DFT results

Q: What does rev-vdW-DF2 give for tellurium disulfide (TeS2) [No. 5]?
A: The volume is 25.7 Å^3/atom.